| Crystal | Space group | Functional | Result | observed |
|---|---|---|---|---|
| Co2Pt3Ni2 | R3m | EAM (force field) | elastic constant C44 59.52 GPa; Poisson's ratio (Hill average) 0.361 | - |
| Fe3Co2Pd | P4/mmm | PET-OMat-S (machine-learned potential) | elastic constant C44 99.87 GPa; Poisson's ratio (Hill average) 0.325; longitudinal speed of sound in a polycrystal 5.477 km/s; transverse speed of sound in a polycrystal 2.788 km/s; elastic Debye temperature 403.2 K | - |
| chalcopyrite zinc tin arsenide | - | DFT-r2SCAN | elastic constant C44 47.61 GPa; Poisson's ratio (Hill average) 0.258; longitudinal speed of sound in a polycrystal 4.496 km/s; transverse speed of sound in a polycrystal 2.568 km/s; elastic Debye temperature 289.9 K | transverse speed of sound 2.49 km/s, Debye temperature 271 K (chalcopyrite) |
| tetragonal SrCaTe4 | P4/nbm | SevenNet-0 (machine-learned potential) | elastic constant C44 13.06 GPa; Poisson's ratio (Hill average) 0.376 | - |
| tetragonal Hf5Zn | P4/mmm | MACE-MPA-0 (machine-learned potential) | elastic constant C44 68.76 GPa; Poisson's ratio (Hill average) 0.340; longitudinal speed of sound in a polycrystal 3.634 km/s; transverse speed of sound in a polycrystal 1.789 km/s; elastic Debye temperature 217.0 K | - |
| rhombohedral Mn3Fe3Co5Si5 | R3m | MACE-MPA-0 (machine-learned potential) | elastic constant C44 98.24 GPa; highest zone-centre vibration of the computed cell 352.5 cm⁻¹; Poisson's ratio (Hill average) 0.258; longitudinal speed of sound in a polycrystal 6.832 km/s; transverse speed of sound in a polycrystal 3.902 km/s; elastic Debye temperature 584.5 K | - |
| trigonal KNaAsH | P3m1 | PET-MAD-S 1.6 (machine-learned potential) | elastic constant C44 4.55 GPa; Poisson's ratio (Hill average) 0.264; longitudinal speed of sound in a polycrystal 3.727 km/s; transverse speed of sound in a polycrystal 2.109 km/s; elastic Debye temperature 241.6 K | - |
| LaPd2GeSb | P4/nmm | PET-OMat-S (machine-learned potential) | elastic constant C44 32.15 GPa; Poisson's ratio (Hill average) 0.360; longitudinal speed of sound in a polycrystal 4.025 km/s; transverse speed of sound in a polycrystal 1.880 km/s; elastic Debye temperature 226.8 K | - |
| KNaSr2Br6 | R3 | PET-OMAD-S (machine-learned potential) | elastic constant C44 7.66 GPa; Poisson's ratio (Hill average) 0.351; longitudinal speed of sound in a polycrystal 2.789 km/s; transverse speed of sound in a polycrystal 1.335 km/s; elastic Debye temperature 136.0 K | - |
| monoclinic Rh4Ni | C2/m | PET-OMat-S (machine-learned potential) | elastic constant C44 116.5 GPa; Poisson's ratio (Hill average) 0.265; longitudinal speed of sound in a polycrystal 5.915 km/s; transverse speed of sound in a polycrystal 3.345 km/s; elastic Debye temperature 465.2 K | - |
| NbMn4P2 | P42/mnm | PET-OMat-S (machine-learned potential) | elastic constant C44 133.5 GPa; Poisson's ratio (Hill average) 0.266; longitudinal speed of sound in a polycrystal 6.984 km/s; transverse speed of sound in a polycrystal 3.945 km/s; elastic Debye temperature 570.3 K | - |
| tetragonal Zr2MoGe2 | P4/mbm | PET-OMat-S (machine-learned potential) | elastic constant C44 108.9 GPa; highest zone-centre vibration of the computed cell 285.2 cm⁻¹; Poisson's ratio (Hill average) 0.241; longitudinal speed of sound in a polycrystal 5.875 km/s; transverse speed of sound in a polycrystal 3.432 km/s; elastic Debye temperature 432.1 K | - |
| rhombohedral Ta7Rh6 | R-3m | PET-MAD-S 1.6 (machine-learned potential) | elastic constant C44 87.18 GPa; Poisson's ratio (Hill average) 0.300; longitudinal speed of sound in a polycrystal 5.117 km/s; transverse speed of sound in a polycrystal 2.734 km/s; elastic Debye temperature 360.4 K | - |
| trigonal KGeO6I | P312 | MACE-MPA-0 (machine-learned potential) | elastic constant C44 11.82 GPa; Poisson's ratio (Hill average) 0.277; longitudinal speed of sound in a polycrystal 4.594 km/s; transverse speed of sound in a polycrystal 2.552 km/s; elastic Debye temperature 338.2 K | - |
| rhombohedral Cd2In2O5 | R3m | MACE-MPA-0 (machine-learned potential) | elastic constant C44 23.86 GPa; Poisson's ratio (Hill average) 0.396; longitudinal speed of sound in a polycrystal 4.853 km/s; transverse speed of sound in a polycrystal 2.016 km/s; elastic Debye temperature 273.2 K | - |
| Sc3Zn4Sn2 | P-62m | MACE-MPA-0 (machine-learned potential) | elastic constant C44 58.27 GPa; highest zone-centre vibration of the computed cell 216.4 cm⁻¹; Poisson's ratio (Hill average) 0.276; longitudinal speed of sound in a polycrystal 4.611 km/s; transverse speed of sound in a polycrystal 2.566 km/s; elastic Debye temperature 316.3 K | - |
| SbGaO2Se | P4mm | DFT-PBEsol | elastic constant C44 2.67 GPa; Poisson's ratio (Hill average) 0.401 | - |
| rhombohedral PbZnTe2 | R3m | MACE-MPA-0+D3(BJ) (machine-learned potential) | elastic constant C44 5.96 GPa; Poisson's ratio (Hill average) 0.335 | - |
| Nb5Ir4Pd | P4/mmm | SevenNet-0 (machine-learned potential) | elastic constant C44 63.74 GPa; Poisson's ratio (Hill average) 0.407; longitudinal speed of sound in a polycrystal 4.633 km/s; transverse speed of sound in a polycrystal 1.835 km/s; elastic Debye temperature 244.1 K | - |
| Ta3Au2 | I4/mmm | SevenNet-l3i5 (machine-learned potential) | elastic constant C44 50.28 GPa; Poisson's ratio (Hill average) 0.404; longitudinal speed of sound in a polycrystal 3.673 km/s; transverse speed of sound in a polycrystal 1.476 km/s; elastic Debye temperature 189.8 K | - |
| trigonal Y3PS2 | P-3m1 | PET-OMat-S (machine-learned potential) | elastic constant C44 70.57 GPa; Poisson's ratio (Hill average) 0.270; longitudinal speed of sound in a polycrystal 5.724 km/s; transverse speed of sound in a polycrystal 3.213 km/s; elastic Debye temperature 381.8 K | - |
| Ba2RhAgN | P4/mmm | PET-OMat-S (machine-learned potential) | elastic constant C44 16.71 GPa; Poisson's ratio (Hill average) 0.290; longitudinal speed of sound in a polycrystal 3.717 km/s; transverse speed of sound in a polycrystal 2.020 km/s; elastic Debye temperature 226.2 K | - |
| rhombohedral CdSnO3 (cadmium metastannate) | R3c | MACE-MPA-0 (machine-learned potential) | elastic constant C44 66.46 GPa; Poisson's ratio (Hill average) 0.302; longitudinal speed of sound in a polycrystal 5.722 km/s; transverse speed of sound in a polycrystal 3.045 km/s; elastic Debye temperature 432.6 K | CdSnO3 (perovskite structure, Pnma): longitudinal speed of sound 6.33 km/s (polycrystal), transverse speed of sound 3.38 km/s (polycrystal) |
| tetragonal MgPd2Zn | P4/mmm | PET-OMat-S (machine-learned potential) | elastic constant C44 67.79 GPa; Poisson's ratio (Hill average) 0.315; longitudinal speed of sound in a polycrystal 4.674 km/s; transverse speed of sound in a polycrystal 2.429 km/s; elastic Debye temperature 326.9 K | - |
| hexagonal U2Co3Ge | P6_3/mmc | SevenNet-0 (machine-learned potential) | elastic constant C44 2.26 GPa; Poisson's ratio (Hill average) 0.455 | - |
| tetragonal TaCuZn2 | P4/mmm | MACE-MPA-0 (machine-learned potential) | elastic constant C44 107.8 GPa; Poisson's ratio (Hill average) 0.316; longitudinal speed of sound in a polycrystal 4.512 km/s; transverse speed of sound in a polycrystal 2.342 km/s; elastic Debye temperature 320.7 K | - |
| hexagonal Ba5Zn3Cd3 | P-6m2 | PET-OMat-S (machine-learned potential) | elastic constant C44 5.81 GPa; highest zone-centre vibration of the computed cell 169.9 cm⁻¹; energy of mixing from Ba5Zn6 and Ba5Cd6 in the P-6m2 structure -11.69 meV/atom; Poisson's ratio (Hill average) 0.335; longitudinal speed of sound in a polycrystal 2.324 km/s; transverse speed of sound in a polycrystal 1.158 km/s | - |
| trigonal TiIn3Al4N8 | P3m1 | PET-OMat-S (machine-learned potential) | elastic constant C44 51.50 GPa; highest zone-centre vibration of the computed cell 693.2 cm⁻¹; energy of mixing from TiAlN2 and InAlN2 in the P3m1 structure 11.57 meV/atom; Poisson's ratio (Hill average) 0.311; longitudinal speed of sound in a polycrystal 6.742 km/s; transverse speed of sound in a polycrystal 3.534 km/s | - |
| rhombohedral In4GaTe3Se2 | R3m | PET-MAD-S 1.6 (machine-learned potential) | elastic constant C44 19.24 GPa; Poisson's ratio (Hill average) 0.301; longitudinal speed of sound in a polycrystal 3.110 km/s; transverse speed of sound in a polycrystal 1.659 km/s; elastic Debye temperature 183.0 K | - |
| tetragonal WMo2Cr | P4mm | PET-OMat-S (machine-learned potential) | elastic constant C44 94.31 GPa; Poisson's ratio (Hill average) 0.307; longitudinal speed of sound in a polycrystal 5.800 km/s; transverse speed of sound in a polycrystal 3.063 km/s; elastic Debye temperature 414.5 K | - |
| rhombohedral Rb2SrCr2O8 | R-3m | PET-OMAD-S (machine-learned potential) | elastic constant C44 15.11 GPa; highest zone-centre vibration of the computed cell 955.8 cm⁻¹; Poisson's ratio (Hill average) 0.341; longitudinal speed of sound in a polycrystal 3.676 km/s; transverse speed of sound in a polycrystal 1.807 km/s; elastic Debye temperature 241.1 K | - |
| rhombohedral RbCrSe2 | R-3m | PET-OMat-S (machine-learned potential) | elastic constant C44 25.04 GPa; Poisson's ratio (Hill average) 0.251; longitudinal speed of sound in a polycrystal 4.023 km/s; transverse speed of sound in a polycrystal 2.319 km/s; elastic Debye temperature 261.1 K | - |